DFT results

RPBE run on half-Heusler ZrCoSb (space group F-43m) finished: calculated smallest valence-to-conduction band separation at the same k-point = 1.73 eV